HfS6Ti2 (#148), with the lattice vectors of HfZr2S6 / r²SCAN+D3(BJ) / ⟨d⟩ from the Ti site to its 6 NNs: 2.478 Å
Li2Na2O4Ti (#12) / r2SCAN meta-GGA / ⟨d⟩ from the Ti site to its 6 NNs: 2.005 Å
Ge3O8Ti (#10) / r2SCAN meta-GGA / ⟨d⟩ from the Ti site to its 6 NNs: 1.950 Å
C3TiW2 (#8) / r2SCAN meta-GGA / ⟨d⟩ from the Ti site to its 6 NNs: 2.220 Å